Computed values

La3AgSb2Te2 (space group Cc) by r2SCAN+rVV10 → cell volume per atom 30.0 Å³ per atom
orthorhombic VWSn (space group Cmcm, No. 63) by r²SCAN → net spin moment 0.42 μ_B/atom
orthorhombic MnBrCl (space group Pmmn, No. 59) by r2SCAN+rVV10 → net spin moment 0.00 μ_B/atom
orthorhombic Bi2Sb2SiO8(3 1 0) (space group Pcca, No. 54) by r²SCAN (remark: may be polar) → surface energy σ 0.56 J m⁻²
rhombohedral DyInS2 (space group R-3m, No. 166) by HSE (remark: 4f levels left out) → calculated smallest direct gap 2.55 eV, calculated energy gap including spin-orbit interaction 1.49 eV
orthorhombic VSbO5(0 1 0) (space group P2_12_12_1, No. 19) by r²SCAN → surface energy σ 0.95 J m⁻²
Ba2AlTaO6 (space group Fm-3m) by HSE → calculated band-gap energy 5.17 eV
cubic NaBr (space group F-43m, No. 216) by r2SCAN+rVV10 → E_f -1.67 eV/atom; vs experimental value: NaBr (cubic, Fm-3m): formation enthalpy = -361 kJ/mol (298 K)